Simulation summary

When an F atom (bonded to Hf; accepting an H bond from N; one of 4 alike) of intact adsorbed HfF4 on TiN(111), with a full layer of NH in the places of the next N (coverage 1.08 per nm²) is calculated with r²SCAN ΔSCF on r²SCAN+rVV10 geometries (remark: not checked against measurements; an idealized termination), the F 1s binding energy shift relative to F bonded to Hf in gas-phase HfF4 (work function of the adsorbate-free surface added) is -6.43 eV, the F 1s BE shift, initial-state part (adsorbate-free surface WF added, reference: F bonded to Hf in gas-phase HfF4) is -4.35 eV and the F 1s BE shift due to final-state effects, referenced to F bound to Hf in HfF4 vapor (WF of the adsorbate-free surface added to the BE) is -2.08 eV.

We ran binary-encounter-Bethe (BEB) theory on G0W0 levels//ωB97X-D3(BJ) on gaseous GeH2Ph (name: dihydrido(phenyl)germanium) (remark: not checked against measurements) and found that its total cross section for ionization by electron impact at 8 eV is 0.0434 Å², its total cross section for ionization by electron impact at 10 eV is 0.554 Å², its total cross section for ionization by electron impact at 12 eV is 1.61 Å², its total cross section for ionization by electron impact at 15 eV is 3.97 Å², its total cross section for ionization by electron impact at 20 eV is 8.14 Å² and its total cross section for ionization by electron impact at 30 eV is 13.9 Å².

We ran r2SCAN meta-GGA on interstitial Hf in zinc-blende InP in F-43m (in the lowest form on its migration path) (remark: this method missed its lab check) and found that its algebraically smallest eigenvalue of Pij, the elastic dipole tensor, in the +2 charge state with EF at the valence-band edge (positive if the crystal expands) is 9.8 eV, its second-largest principal value of the elastic dipole tensor Pij at q = +2 with the Fermi level at the valence band edge (positive sign for expansion) is 12.9 eV and its highest elastic dipole principal value for the defect with charge +2, Fermi level at the top of the valence band (expansion positive) is 15.0 eV.

When the dissociation of adsorbed N2H4 to adsorbed NH2NH and H on Mo(321) with 1.8 preadsorbed acetylacetonate ligands per nm² (1.67 nm² cell, acac: acetylacetonate) is calculated with rev-vdW-DF2 (remark: this method missed its lab check on clean surfaces' barriers; the layer has a lower arrangement that the search missed; any barrier to entering the layer is left out), the transition-state energy referenced to the vapour-phase reactant is -1.24 eV.

We ran HSE06-D3(BJ) on r²SCAN+rVV10 geometries on a bilayer of WSiGeN4 (N-Ge-N-W-N-Si-N from the bottom) on MoSi2N4 in AbBcBbA AcCbCcA stacking (sites lettered from the bottom, anions in capitals, strained to a common lattice) (remark: not checked against measurements) and found that its electrostatic potential jump from the vacuum below to the vacuum above is 560.5 mV.

We ran LAK on r²SCAN geometries on S-doped SiGe (F-43m, 3.7×10²⁰ cm⁻³, 1.56% of Si sites substituted) (ordered alloy, periodic neutral dopants on -43m-symmetry sites, pristine r2SCAN cell, no SOC) (remark: not checked against measurements; another form is close in energy, and other methods may prefer it; its carriers are neither clearly free nor bound) and found that its folding-corrected conduction band slope dE/dk relative to the undoped band's, at the energy one electron per dopant would fill up to is 0.95, its Bloch character of the unfolded conduction band at the filling level for one electron per dopant atom is 75 %, its S contribution to the conduction band at the energy reached by filling it with one electron per dopant is 4.0 % and its projected weight of the undoped conduction band on the atom to be replaced, at the level one electron per dopant would reach is 0.7 %.

When random substitution of aluminum by cobalt in Al in Fm-3m (2.9 defects per 100 lattice sites, initialized ferromagnetically) is calculated with LDA on PBEsol geometries, the electronic density of states at the Fermi energy, N(EF) is 0.40 states/(eV atom).

We ran r²SCAN+rVV10 on rev-vdW-DF2 geometries on an ordered monolayer of the phosphonic acid C4H11O3P (R-PO(OH)2 → RPO3H* + H*, R = butyl, H* on a surface anion) on bare tetragonal SrTiO3(001), SrO-ended (surface density 2.2 molecules per nm², 2 in each cell) (remark: this kind of calculation missed its lab check; such changes were mostly too negative; protons moved, so the layer isn't quite the equation's product; includes a rearrangement of the surface) and found that its Φ_coated − Φ_uncoated (step in E_vac at zero band bending) is 2.04 eV.

When Ag_{Ga} in monoclinic Ga2O3 (charge -2, on the Ga site with 6 O at 1.94 to 2.07 Å, atom: Ga with 6 O at 1.87 to 2.10 Å, 3.1 Å from the defect) is calculated with HSE06 ΔSCF on r²SCAN geometries (remark: such values missed their lab check, which had only other elements), the Ga 2p core-level shift relative to the same site in the perfect crystal is -0.96 eV and the Ga 2p BE shift referenced to the mean over Ga sites in the pristine host is -1.00 eV.

When the N_{O}-C_{O} associate in baddeleyite (O2Zr) (charge +2, at a 3-fold site of O, C1 symmetry, atom: the defect's N, with 1 C and 3 Zr as neighbours) is calculated with r2SCAN meta-GGA, the on-site force constant along the stiffest axis (all other atoms fixed) is 73.8 eV/Å², the on-site force constant along the intermediate principal axis (all other atoms fixed) is 8.04 eV/Å² and the on-site force constant along the softest direction (all other atoms fixed) is 6.77 eV/Å².

When carbon substituting for hafnium near the interface of amorphous HfO2 on amorphous SiO2 (distance to interface 2 = 0.1 Å, in a-SiO2, O coordination number 7) is calculated with HSE06 hybrid DFT (remark: one site in one model), the total spin moment in charge state -4 is 0.00 Bohr magnetons, the minimum bond length at the C atom (C–O bond), charge state -4 is 1.237 Å and the IAO charge of the C atom, charge state -4 is -0.17 e.

We ran LDA on r²SCAN+rVV10 geometries on a wurtzite AlN(0001) capacitor with short-circuited Pt(111) electrodes (8 cation planes thick, fcc Pt strained to fit the film, abrupt single-domain model, with 1/3 N removed for each outermost cation at its top interface, polarized toward the top interface) (remark: not checked against measurements; an electrode reconstructed; an electrode reconstructed in the reference capacitor) and found that its ΔΦBn (top interface, vs. stoichiometric interface) is -1.88 eV.

When Al_Si near the SiO2/Al0.25Ga0.75N heterointerface on the polar faces (depth 1.3 Å in a-SiO2 from interface 2 with the N face (000-1) of Al0.25Ga0.75N, site with 1 N and 3 O neighbours) is calculated with TASK (remark: one site in one model; involves a charge at which the stack's own anions bond to each other; the same calculation in HSE06 missed its lab check), the disproportionation energy U_eff for 2 D^q → D^(q+1) + D^(q−1), q = 0 is 0.19 eV.

When cleavage of SiHCl3* into SiHCl2* + Cl* on a tetragonal WSi2(112) slab terminated by Si and pre-covered by 4.8 CH3 per nm² (1.24 nm² surface supercell) is calculated with r²SCAN+rVV10//rev-vdW-DF2 (remark: not checked against measurements; the surface itself rearranges; the layer rearranges into a higher form than its reference, and a lower one may exist), the ΔrE for separately adsorbed species is 0.40 eV.

When gaseous VEt4 (name: tetraethylvanadium) is calculated with binary-encounter-Bethe (BEB) theory on G0W0 levels//ωB97X-D3(BJ) (remark: not checked against measurements), the k_ion (Maxwellian electrons, kBT = 2 eV) is 1e-15 m³/s, the k_ion (Maxwellian electrons, kBT = 3 eV) is 7.2e-15 m³/s, the k_ion (Maxwellian electrons, kBT = 5 eV) is 4.4e-14 m³/s and the k_ion (Maxwellian electrons, kBT = 10 eV) is 2.2e-13 m³/s.

We ran HISS on a Ge dangling bond (backed by two Ge and one O) near the interface of Al2O3 on Ge(001) (0.3 Å into the Ge from interface 2, the lower (001) face of Ge against Al2O3, total charge 0, reaction: Ge-H → H in one of that atom's back bonds) (remark: one path at one site in one model; the bonds that change differ from those named; not checked against measurements) and found that its barrier for the forward reaction is 1.34 eV.

When a C atom (bonded to H, O and 2 C) of intact adsorbed AlMe2(OiPr) on clean GaAs(110) (adsorbed at a surface density of 0.74 × 10¹⁴ per cm²) is calculated with PBEsol ΔSCF on r²SCAN+rVV10 geometries (remark: not checked against measurements), the C 1s core-level shift with respect to C bound to H, O and 2 C in gas-phase dimethylaluminum isopropoxide is -0.70 eV.

We ran ωB97M-V/SMD//B3LYP-D4 on neutral W–O bond hydrolysis in WO2(OH)–OWO2OH (WO3 cluster model) in water (no extra explicit H2O, [etchant] = 1 M, hydrolytic pathway) (remark: this method missed its lab check; includes the metal's uptake of water; the metal may hold too few waters; forms with a further bridge, which can be much lower, were left out) and found that its E_elec(RC) rel. to isolated reactants is -41.4 kJ/mol, its ΔE‡ for W–O cleavage relative to separated reactants is -12.8 kJ/mol and its product complex (PC) electronic energy relative to infinitely separated reactants is -16.0 kJ/mol.

We ran B2GP-PLYP-D3(BJ)//ωB97X-D3(BJ) on the gas-phase dissociative ionization e⁻ + In(NMe2)2 → In(NMe2) + NMe2⁺ (rearranged) + 2 e⁻ (remark: not checked against measurements) and found that its Eth (thermochemical, 0 K) is 6.31 eV.

When the reaction Ta(CH3)3Cl2* → Ta(CH3)2Cl2* + CH3* on Al-terminated Al3Ta(110) precovered with 3.6 CH3CH(CH2)CH3 per nm² (1.4 nm² surface supercell) is calculated with rev-vdW-DF2 (remark: this method missed its lab check on clean surfaces' barriers; DFT didn't follow the whole path), the forward barrier Ea,fwd, referenced to the adsorbed reactant is 1.18 eV and the transition-state energy referenced to the vapour-phase reactant is 0.74 eV.

When an N atom (bonded to 3 Si at 1.79 to 1.82 Å; 2.4 Å from the defect's centre; 5.0 Å into the amorphous Si3N4 from the interface at the Ga face (0001) of GaN) at an N vacancy (charge -1; 3.7 Å into the amorphous Si3N4 from the interface at the Ga face (0001) of GaN) in a stack of Si3N4/GaN structure with polar interfaces is calculated with HSE06 hybrid DFT (remark: one small model of the interface; includes a wider rearrangement of the stack; atoms move off their sites; a lower structure may be missing), the q_IAO(N) in the ground state is -1.04 e.

We ran DD-PBE0 on r²SCAN geometries on an additional silver atom in the amorphous InGaZnO4 matrix (q = +1, cell-to-cell mean) (remark: not checked against measurements; a learned potential made the glass) and found that its migration energy barrier to a distance of 10 Å, referenced to the lowest site is 2.01 eV.

We ran DFT-LDA on GaN:Mg,Hf (16.7 and 16.7 cat%, respectively), layered hexagonal structure with the layers fixed flat (Ga32Mg8Hf8N48 SQS supercell, one configuration, coherent with wurtzite (0001) at +2% biaxial strain) (remark: not checked against measurements) and found that its cell parameter a is 3.317 Å and its lattice constant c is 4.685 Å.

We ran HSE06 ΔSCF on r²SCAN+rVV10 geometries on a Cl atom (bonded to Ti, and to Hf of the surface) of intact adsorbed TiCl4 on bare monoclinic HfO2(001) (coverage 0.95 per nm²) (remark: its lab check passed, but had no case like this; the surface is metastable, as it has a lower form; at best metastable, as a reacted form is lower) and found that its Cl 2p3/2 BE (vs. E_vac of the adsorbate-free surface, one-point calibration to experiment) is 204.98 eV.

When Cd on Ga's site next to interstitial Li in wurtzite GaN in P63mc (charge +1, spin 1/2, about Cs symmetry, nucleus: Ga with 4 N at 1.92 to 2.00 Å and 1 Li at 2.41 Å, 5.25 Å from the atom with the most spin, mean of 2 alike) is calculated with DD-PBE0 on HSE06 geometries, the nuclear quadrupole coupling constant (NQCC) of gallium-69 is 16.7 MHz and the net spin within the atom's Voronoi cell is 0.002 electrons.

When an O vacancy (4.4 Å into the monoclinic HfO2(010) from the electrode's outer plane; nearest its centre are Hf at 2.1 Å, Hf at 2.1 Å and Hf at 2.1 Å) in a stack of monoclinic HfO2(010) between TiN(001) electrodes is calculated with PBEsol on r²SCAN geometries (remark: atoms' shifts narrowly missed their lab check; one small model of the interface; the stack has a lower, rebuilt form), the defect-induced O 1s core-level binding energy shift (initial-state approximation, single atom at 2.5 Å from the defect centre, lower-valued of 2 groups there) is 0.10 eV, the defect-induced initial-state O 1s binding-energy shift for one atom 2.5 Å from the defect center (higher-valued of 2 site types at that distance) is 0.24 eV, the initial-state ΔBE(O 1s) due to the defect (avg. of 2 atoms, 2.7 Å from defect center) is 0.08 eV, the initial-state O 1s binding energy shift due to the defect, for a single atom 3.1 Å from the defect centre is -0.05 eV, the initial-state O 1s binding energy shift due to the defect, for a single atom 3.4 Å from the defect centre is -0.05 eV and the initial-state ΔBE(O 1s) due to the defect (avg. of 2 atoms, 3.5 Å from defect center) is -0.01 eV.

When Y substituting for Ru in amorphous Ru50Zr50 (site average) is calculated with r2SCAN meta-GGA (remark: this method missed its lab check; a learned potential made the glass; some hops differ from the host atom's; only 1 site gave a value; sites were chosen for an easy hop of the host's atom), the vacancy-hop activation energy relative to Ru self-diffusion (migration barrier difference minus binding energy) is -0.91 eV.

We ran RPBE//rev-vdW-DF2 on the reaction 1/2 [RhCl(CO)2]2(g) + 1/6 B2H6(g) → Rh(s) + 1/3 BCl3(g) + 2 CO(g) + 1/2 H2(g) (remark: this method missed its lab check, putting depositions too far uphill) and found that its thermodynamic driving force as ΔG of reaction at 200 °C, each gas at 1 bar is -0.26 eV.

We ran r²SCAN ΔSCF on r²SCAN+rVV10 geometries on a C atom (bonded to H, O and 2 C; C-O 1.43 Å, C-C 1.51 to 1.52 Å; one of 3 alike) of intact adsorbed Hf(OiPr)4 on bare Ru(0001) (coverage 0.63 per nm²) (remark: its lab check passed, but had no case like this) and found that its C 1s binding energy (referenced to the Fermi level, calibrated to one measured line) is 286.28 eV.

When the transition state for the gas-phase ligand-exchange reaction BBr3 + SiH2I2 → BBr2I + SiH2BrI (S = 0 pathway) is calculated with ωB97X-D3(BJ), the forming Si–Br bond length is 2.47 Å and the Si–Br Mayer bond order (forming bond) is 0.71.

When Pb_{B} in BN in F-43m is calculated with r2SCAN meta-GGA, the QTAIM charge of the Pb atom with the defect in the +1 charge state is 1.84 e.

We ran r²SCAN with half a core hole on an O atom (neighbours In at 2.10 Å (which has 6 O), In at 2.19 Å (6 O), In at 2.34 Å (6 O), In at 2.38 Å (6 O)) in amorphous In-Ga oxide (In:Ga = 2:1) (defect-free, quenched sample 7, 1 eV broadening, energy scale calibrated to ZnO's measured peak) (remark: such values missed their lab check; a learned potential made the glass) and found that its O K-edge absorption onset at a cross section of 0.25 Mb is 531.24 eV, its absorption-weighted mean photon energy ⟨E⟩ at the O K edge from 528 to 548 eV is 537.85 eV, its oxygen K-edge absorption peak energy (1st of 4 peaks) is 533.8 eV, its hν at the 2nd of 4 O K-edge absorption maxima is 536.7 eV, its position of the 3rd of 4 oxygen K-edge X-ray absorption peaks is 539.6 eV and its O K-edge XANES peak energy (peak 4 of 4) is 545.3 eV.